DFT results

With r2SCAN+rVV10, we obtain for the band of the bend of OH bonded to Si (mixed with the Si-O stretch of OH bonded to Si; 2 modes per cell) at the reacting site before the step O-HfBr3* + NH3 → O-HfBr2(NH2)* + HBr (earlier: HfBr4 binds at O-H and loses Br as HBr) on α-cristobalite SiO2(101) with 4.9 single silanols per nm² (1.6 nm² cell) (remark: not checked against measurements) an infrared intensity I_⊥ (per cell, field perpendicular to the surface plane) of 140 km/mol.
With DFT (PBEsol), we obtain for the band of the symmetric stretch of H bonded to Ru and Si (mixed with the antisymmetric stretch of H bonded to Ru and Si; one mode per cell) at the reacting site after the step Si-H* + Ru(EtCp)(dmpd) → Si-Ru(EtCp)* + Hdmpd (dmpd = 2,4-dimethylpentadienyl) on hydrogen-terminated silicon (100)-(2×1) with one hydrogen atom at each end of every dimer (simulation cell of 1.2 nm²) (remark: not checked against measurements; the product may have lower forms; rough, from few k-points) an absolute IR intensity A per cell (E ∥ surface, both directions summed) of 58 km/mol.
With rev-vdW-DF2, we obtain for the band of the antisymmetric Si-N stretch of NH bonded to two Si (mixed with the bend of NH bonded to two Si; 9 modes per cell) on β-Si3N4(0001) covered with NH2 (6.0 nm⁻²) and NH (6.0 nm⁻²) (simulation cell of 1.5 nm²) (remark: not checked against measurements) an infrared intensity I_⊥ (per cell, field perpendicular to the surface plane) of 31 km/mol.
Calculations on the band of the Ga-O stretch of OH bonded to Ga (the higher in wavenumber of 2 such; one mode per cell) at the reacting site before the step O-H* + WF6 → O-WF5* + HF on amorphous InGaZnO4 surface carrying 6.9 × 10¹⁴ OH/cm² (simulation cell of 1.2 nm²) with r2SCAN+rVV10 (remark: not checked against measurements; one small patch, and a learned potential made the glass) yield an infrared intensity I_⊥ (per cell, field perpendicular to the surface plane) of 23 km/mol.